{"formula": "monoclinic AuGeAs", "sg": "C2", "xc": "r²SCAN", "hole polaron binding energy (Fröhlich model) [meV]": 1, "electron polaron binding energy (Fröhlich model) [meV]": 1}
{"formula": "monoclinic CaMg5S6", "sg": "C2/m", "xc": "r²SCAN", "hole polaron binding energy (Fröhlich model) [meV]": 116, "electron polaron binding energy (Fröhlich model) [meV]": 75}
{"formula": "orthorhombic copper thiophosphate (Cu3PS4)", "sg": "Pmn21", "xc": "r²SCAN", "hole polaron binding energy (Fröhlich model) [meV]": 11, "electron polaron binding energy (Fröhlich model) [meV]": 10}
{"formula": "YAlO3", "sg": "Pnma", "xc": "r²SCAN", "hole polaron binding energy (Fröhlich model) [meV]": 309, "electron polaron binding energy (Fröhlich model) [meV]": 308}
{"formula": "orthorhombic BaSrZnP2", "sg": "Cmc21", "xc": "r²SCAN", "hole polaron binding energy (Fröhlich model) [meV]": 26, "electron polaron binding energy (Fröhlich model) [meV]": 25}
{"formula": "orthorhombic ordered CdTe0.75Se0.25", "sg": "Pmm2", "xc": "r²SCAN", "hole polaron binding energy (Fröhlich model) [meV]": 15, "electron polaron binding energy (Fröhlich model) [meV]": 7}
{"formula": "Sr2ZnSbN", "sg": "P21/m", "xc": "r²SCAN", "hole polaron binding energy (Fröhlich model) [meV]": 26, "electron polaron binding energy (Fröhlich model) [meV]": 37}
{"formula": "rhombohedral Sr6YAl(BO3)6", "sg": "R-3", "xc": "r²SCAN", "hole polaron binding energy (Fröhlich model) [meV]": 855, "electron polaron binding energy (Fröhlich model) [meV]": 157}